Simulation summary

| formula | space group | case | method | remark | result |
|---|---|---|---|---|---|
| InNiGe | No. 216 | neutral vacancy on the In sublattice, relative to the pure elements, supercell of 24 atoms | r2SCAN+rVV10 | doubtful | defect formation enthalpy ΔHf 1.96 eV |
| CuCrO2 | No. 63 | Cu-site Pb, substituted fraction x = 1/8 | r²SCAN | doubtful | cell spin magnetic moment 0.000 Bohr magnetons; largest local magnetic moment (spin contribution) 2.647 Bohr magnetons |
| Ca5Mg4Al | No. 123 | - | r²SCAN | - | cell parameter a 3.901 Å; c-axis lattice parameter 19.74 Å; theoretical density 1.795 g/cm³; nearest-neighbor distance averaged over all atoms 3.375 Å; minimum nearest-neighbour distance 3.268 Å |
| NiFe | P4/nmm | (100) surface, 4.9 Å film | EAM (force field) | - | specific surface energy 1.98 J/m^2 |
| HfTa2MoC4 | No. 12 | (010)-oriented surface, 7.9 Å thick film | r²SCAN | - | work function 3.81 eV |
| La2Cr2C3 | C2/m | neutral N interstitial, 28-atom cell, from the pure elements | PET-MAD-S 1.6 (machine-learned potential) | - | defect formation enthalpy ΔHf -1.32 eV |
| Ta2TiC3 | No. 164 | C-site Cl (site 4 of 4), substituted fraction x = 1/24 | r²SCAN | - | cell parameter a 3.147 Å; c-axis lattice parameter 15.49 Å; ⟨d⟩ from the doped site to its 6 NNs 2.527 Å; lattice volume change on a per-atom basis 2.367 % |
| Rh3Ni | No. 47 | (110)-oriented surface, 6.5 Å thick film | v2-sregTM | - | net magnetization 0.39 Bohr magnetons per atom |
| CdHg3ZnSe5 | No. 44 | (010)-oriented surface, 8.5 Å thick film | DFT-LDA | - | calculated direct band gap 0.757 eV |
| WTi3Mo2C6 | No. 12 | (100)-oriented surface, 13.7 Å thick film | r2SCAN+SOC | - | density of states N(E) averaged over approximately EF ± 0.2 eV 0.375 states/eV per atom |
| AgCuHgSiS4 | No. 82 | S-site Sb, substituted fraction x = 1/16 | PET-OMat-S+D3(BJ) (machine-learned potential) | - | ΔE_sub 1.91 eV |
| CaYCu2Ga4 | Amm2 | (010) surface, 10.6 Å film | HSEsol | doubtful: it includes the strain energy of another functional's geometry | specific surface energy 1.36 J/m^2 |
| hexagonal close-packed Al | - | - | DFT-LDA | - | density of states N(E) averaged over approximately EF ± 0.4 eV 0.406 states/eV per atom |
| Ti2Ru | No. 123 | neutral vacancy on the Ru sublattice, 24-site supercell, μ_Ti at the Ti-rich limit | vdW-DF3-opt1 | doubtful: it includes the strain energy of another functional's geometry | defect formation enthalpy ΔHf 1.46 eV |
| Cr3Si-type Mo3Al | - | Al-site Zn, substituted fraction x = 1/8 | r²SCAN | - | cell parameter a 4.943 Å; ⟨d⟩ from the doped site to its 12 NNs 2.760 Å; lattice volume change on a per-atom basis -0.167 % |
| Cs5H4Br | C2/m | (010) surface, 9.1 Å film | r2SCAN+D3(BJ) | - | calculated E_gap 2.88 eV |